* In3Al5P6As2 [C2]: PET-MAD-S 1.6+D3(BJ) (machine-learned potential) bulk modulus K 72 GPa
* ZnHfO3 [R3c]: DFT (PBEsol) bulk modulus K 189 GPa
* SnGeSi14 [Cm]: GFN1-xTB (tight binding) bulk modulus K 81 GPa
* Na3In2CoO6 (sodium indium cobalt oxide) [C2/m]: DFT (PBEsol) bulk modulus K 110 GPa
* intermetallic HfZrZn [I4mm]: MACE-MPA-0 (machine-learned potential) bulk modulus K 112 GPa
* Sn4GeC3 [P-43m]: PET-OMAD-S (machine-learned potential) bulk modulus K 99 GPa
* Ni6PtPdCo6Fe2 [I-42m]: PET-OMat-S (machine-learned potential) bulk modulus K 177 GPa
* Cd3Mn2ZnO6 (cadmium manganese zinc oxide) [Cm]: PET-OMat-S (machine-learned potential) bulk modulus K 100 GPa
* HfMoN2 (hafnium molybdenum nitride) [P-6m2]: PET-OMat-S (machine-learned potential) bulk modulus K 286 GPa
* Na2LiAgCl4 [R-3m]: PET-OMat-S (machine-learned potential) bulk modulus K 28 GPa
* Ti4NiPt3Si4 (titanium nickel platinum silicide) [P-43m]: PET-OMat-S (machine-learned potential) bulk modulus K 160 GPa
* zinc-blende GeC [F-43m]: DFT (r2SCAN) bulk modulus K 195 GPa
* VTi2CN2 [P3m1]: SevenNet-l3i5 (machine-learned potential) bulk modulus K 306 GPa
* HfZrO4 (hafnium zirconium oxide) [C2/m]: SevenNet-l3i5 (machine-learned potential) bulk modulus K 179 GPa
* PbGe2Si3C6 [P31m]: DFT (PBEsol) bulk modulus K 186 GPa
* Li2TaNbO6 [R3]: MACE-MPA-0 (machine-learned potential) bulk modulus K 106 GPa